Simulation summary

compound  space group  case  method  remark  result
Sr3Ca3Au2Hg2  Amm2, orthorhombic  under biaxial strain of +2% in the (001) plane  GGA-PBE  doubtful  density of states N(E) averaged over approximately E_F ± 0.2 eV 0.583 states/eV per atom
Sn4SOSeTe  Pm, monoclinic  -  rVV10  -  volume per atom 28.1 Å^3/atom
Pd2PtNiSi4  Pm, monoclinic  -  GGA-PBEsol  -  density of states N(E) averaged over approximately E_F ± 0.2 eV 0.269 states/eV per atom
TiWO5  Pm, monoclinic  2.5 GPa  r2SCAN0  -  theoretical VBM–CBM gap 3.40 eV